Simulation summary

Eu2Ir2GeC (space group Immm) was studied in HSE06 hybrid DFT, where its calculated band gap Eg equals 0.0 eV.

Within HSE06 hybrid DFT, cubic HfO6RaSnSr (space group F-43m) is found to have a calculated band gap Eg of 5.6 eV.